Computed values

Mo2Ir5Pt (Amm2, orthorhombic); r2SCAN; formation energy from the elements -0.31 eV atom⁻¹
Ra4AcIr3O12 (C2/m); r2SCAN; formation energy from the elements -2.12 eV atom⁻¹
Sr2RhAu3Sn4 (P-4m2, tetragonal); r2SCAN; formation energy from the elements -0.58 eV atom⁻¹
Fr2Sn(NH2)6 (P-3, trigonal); r2SCAN; formation energy from the elements -0.34 eV atom⁻¹
Zr6CON2 (R3, rhombohedral); r2SCAN; formation energy from the elements -1.57 eV atom⁻¹
Sr2AuGa2 (C2/m, monoclinic); r2SCAN; formation energy from the elements -0.61 eV atom⁻¹
Hf6NiSb2 (P-62m, hexagonal); r2SCAN; formation energy from the elements -0.55 eV atom⁻¹
Cs2KTlF6 (Fm-3m, cubic); r2SCAN; formation energy from the elements -2.69 eV atom⁻¹